First-principles data

Pt5Ba in No. 191; DFT-r2SCAN; electronic density of states at the Fermi level N(EF): 0.50 per eV per atom
plutonium diantimonide (PuSb2) in No. 64; r²SCAN+rVV10; Fermi-level DOS projected onto Pu 6d orbitals (per eV per Pu atom): 0.15; Fermi-level DOS projected onto Pu 5f orbitals (per eV per Pu atom): 0.75; Fermi-level DOS projected onto Sb 5s orbitals (per eV per Sb atom): 0.019; Fermi-level DOS projected onto Sb 5p orbitals (per eV per Sb atom): 0.21
AgSrGe3 in No. 107; DFT-r2SCAN; bulk modulus B: 64 GPa
RuVP2 in No. 26; DFT-r2SCAN; E_f: -0.73 eV atom⁻¹
InMgSrGe2 in No. 119; DFT-r2SCAN; dNN(Ge–Ge): 2.68 Å; dNN(In–Ge): 2.81 Å; dNN(Mg–Ge): 2.81 Å; dNN(Sr–Ge): 3.41 Å
Pt8Cr2P in No. 123; DFT-r2SCAN; absolute local spin moment on Cr including SOC: 3.17 μB; total spin moment (SOC included): 6.31 μB per formula unit
YBaF5 in No. 123; DFT-HSE06; computed smallest direct gap: 8.76 eV; bandgap calculated with spin–orbit coupling (SOC): 8.76 eV
YB2C2 in No. 127; DFT-r2SCAN; 11 component of the elastic stiffness tensor in Voigt notation: 526 GPa; 12 component of the elastic stiffness tensor in Voigt notation: 214 GPa; 13 component of the elastic stiffness tensor in Voigt notation: 39.3 GPa; 33 component of the elastic stiffness tensor in Voigt notation: 235 GPa; 44 component of the elastic stiffness tensor in Voigt notation: 92.6 GPa; 66 component of the elastic stiffness tensor in Voigt notation: 182 GPa
RuHfInO6 in No. 102; r²SCAN shifted to the HSE06 gap; real part of the refractive index at 589 nm with the electric field perpendicular to c: 2.60; index of refraction for c-polarized light (589 nm): 2.61
Mg5Sc6Ge in No. 65; DFT-r2SCAN; magnetic moment: 0.00 μ_B/atom
SnTi3O8 in No. 3; DFT-r2SCAN; per-atom electron population of the occupied O(2p) states: 4.9; occupied O 2p band centre relative to the VBM: -2.30 eV
Ni3Pt4Ga2 in C2/m; DFT-r2SCAN; (ρλ)_max (worst transport axis): 14.7 ×10⁻¹⁶ Ω m²; current spin polarisation P: 58 %
Ti6AlSb in Amm2; DFT-r2SCAN; shear modulus: 54.4 GPa; E: 142 GPa; Poisson ratio (ν): 0.30; density ρ: 5.24 g/cm^3; B: 120 GPa; A^U: 0.44
Ga2Ba2Ge in No. 12; DFT-r2SCAN; volume-normalized absorption cross section of a small nanosphere in water (400–700 nm): 17 μm²/μm³; volume-normalized absorption cross section of a small nanosphere in water (700–1350 nm): 6.7 μm²/μm³
AgAuSn4 in I-4m2; DFT-r2SCAN; volume-normalized absorption cross section of a small nanosphere in water (400–700 nm): 6.4 μm²/μm³; volume-normalized absorption cross section of a small nanosphere in water (700–1350 nm): 1.4 μm²/μm³
GaPbNaF6 in No. 149; r²SCAN + SOC; spin-orbit-induced spin splitting in the valence band: 1 meV; spin-splitting energy ΔE (CB): 440 meV